Zn4MgO5 in No. 8, neutral antisite magnesium on the zinc sublattice (site 1 of 4), 30-atom supercell, elemental reference states by DFT-r2SCAN (remark: doubtful: it includes the strain energy of another functional's geometry) → formation energy E_f -2.5 eV
WMoGe2Si2 in Amm2, neutral Ge vacancy (next to 2 Ge, 2 Mo, 3 Si and 3 W), 36-atom cell, from the pure elements by r²SCAN+SOC (remark: doubtful: it includes the strain energy of another functional's geometry) → formation energy E_f 1.7 eV
Ni2Ta3Si in No. 227, neutral antisite tantalum on the nickel sublattice, 24-atom supercell, elemental reference states by DFT-r2SCAN (remark: doubtful: it includes the strain energy of another functional's geometry) → formation energy E_f 2.1 eV
InGaN2 in Cm, neutral N vacancy (site 6 of 6), 36-atom cell, from the pure elements by DFT-PBE → formation energy E_f 1.7 eV
Zr2Hf2N3 in No. 160, neutral antisite zirconium on the hafnium sublattice (site 1 of 2), 28-atom supercell, elemental reference states by PET-OMAD-S (machine-learned potential) → formation energy E_f 0.0 eV
CaO in I4/mmm, neutral Li interstitial, under +3% of biaxial strain in the (001) plane, 32-atom cell, O-rich by DFT-r2SCAN → formation energy E_f 2.7 eV
Ni3S4 in I41/amd, neutral Ni vacancy (4-fold site), 28-atom cell, Ni-rich by DFT-PBEsol → formation energy E_f 1.5 eV
Al4SbAs3 in No. 111, neutral missing arsenic atom (site 1 of 2), +1.5% biaxial (001) strain, 64-atom supercell, elemental reference states by r²SCAN+D4 (remark: doubtful: it includes the strain energy of another functional's geometry) → formation energy E_f 4.5 eV
In2Sc5YN8 in No. 160, neutral missing indium atom (site 2 of 2), 48-atom supercell, elemental reference states by DFT-PBE (remark: doubtful) → formation energy E_f 4.5 eV
cadmium selenochromite spinel, neutral missing chromium atom, 28-atom supercell, elemental reference states by DFT-PBEsol → formation energy E_f 2.8 eV
Ga3Al2As4Sb in R3m, neutral Al vacancy (next to 4 As), 30-atom cell, from the pure elements by PET-OMat-S (machine-learned potential) → formation energy E_f 3.5 eV
niobium oxydiiodide in No. 1, neutral missing niobium atom, 32-atom supercell, elemental reference states by PBE+D3(BJ) → formation energy E_f 5.4 eV
AlInO3 in No. 155, neutral oxygen self-interstitial, 40-atom supercell, elemental reference states by DFT-PBE → formation energy E_f 1.9 eV
AlIn2PAs2 in No. 8, neutral missing aluminum atom, 30-atom supercell, elemental reference states by PBE+D3(BJ) (remark: doubtful: it includes the strain energy of another functional's geometry) → formation energy E_f 3.8 eV
Ga2TeSe, neutral missing gallium atom (next to 1 Ga and 3 Se) in a sheet, 36-atom supercell, elemental reference states by DFT-PBEsol (remark: doubtful) → formation energy E_f 1.9 eV
bismuth(I) chloride in No. 12, neutral missing bismuth atom (3-fold site), 24-atom cell, Cl-rich growth conditions by vdW-DF (remark: doubtful: it includes the strain energy of another functional's geometry) → formation energy E_f -0.5 eV
CaGa4O7 in C2/c, neutral O vacancy (site 1 of 4), 24-atom cell, from the pure elements by DFT (LDA) (remark: doubtful: it includes the strain energy of another functional's geometry) → formation energy E_f 4.3 eV
PtHfSi2 in No. 31, neutral missing platinum atom, 32-atom supercell, elemental reference states by DFT-PBEsol → formation energy E_f 2.1 eV
Si2GeSn in No. 115, neutral antisite germanium on the silicon sublattice, 32-atom supercell, elemental reference states by DFT-PBEsol → formation energy E_f -0.1 eV
AlSc4N5 in No. 12, neutral missing nitrogen atom (next to 6 Sc), 30-atom supercell, elemental reference states by DFT-PBE → formation energy E_f 3.5 eV
Al2CTe in No. 160, neutral antisite aluminum on the tellurium sublattice, 64-atom supercell, elemental reference states by DFT-PBEsol → formation energy E_f 1.3 eV
NiMnP in No. 189, neutral antisite phosphorus on the manganese sublattice, 27-atom supercell, elemental reference states by DFT-PBE → formation energy E_f 2.5 eV
WNbTa2C4 in No. 156, neutral missing tungsten atom, 32-atom supercell, elemental reference states by DFT-PBE (remark: doubtful: it includes the strain energy of another functional's geometry) → formation energy E_f 3.3 eV
Cu in Fm-3m, neutral Cu vacancy, 27-atom cell, from the pure elements by DFT-PBEsol → formation energy E_f 1.1 eV [lab value: Cu (Fm-3m): vacancy formation energy = 1.17 eV (formation entropy assumed 1.5k, dilatometry and X-ray diffraction)]
Ge3Si3N8 in C2, neutral Ge vacancy (site 2 of 2), 28-atom cell, from the pure elements by PBE+D3 (remark: doubtful: it includes the strain energy of another functional's geometry) → formation energy E_f 7.4 eV
zinc(II) selenide, neutral selenium self-interstitial, 32-atom cell, Se-rich growth conditions by PET-OMat-S (machine-learned potential) → formation energy E_f 2.3 eV
NbGaC2 in No. 186, neutral niobium self-interstitial, 32-atom supercell, elemental reference states by DFT-PBE → formation energy E_f 1.0 eV
TaSiC2 in No. 186, neutral antisite silicon on the carbon sublattice (next to 1 Si and 3 Ta), 32-atom supercell, elemental reference states by PET-OMAD-S (machine-learned potential) → formation energy E_f 2.7 eV
Ge2Si3O10 in No. 5, neutral missing silicon atom (site 1 of 2), 30-atom supercell, elemental reference states by DFT-r2SCAN (remark: doubtful: it includes the strain energy of another functional's geometry) → formation energy E_f 13.1 eV
TaTiC2 in No. 166, neutral antisite tantalum on the titanium sublattice, 28-atom supercell, elemental reference states by PET-OMat-S (machine-learned potential) → formation energy E_f 0.6 eV
Ba3MgNb2O9 in P-3m1, neutral Ba vacancy (site 1 of 2), 30-atom cell, from the pure elements by DFT-PBEsol → formation energy E_f 9.4 eV
C14 Al2Hf in No. 194, neutral antisite aluminum on the hafnium sublattice, 36-atom cell, Hf-rich growth conditions by LAK (remark: doubtful: it includes the strain energy of another functional's geometry) → formation energy E_f 2.8 eV